r²SCAN predicts that Ca$_3$Fe$_2$O$_5$I$_2$ (I4/mmm, No. 139) has an energy of formation of -2.25 eV per atom. r²SCAN gives BiOF (P63mc) an energy of formation of -1.81 eV per atom.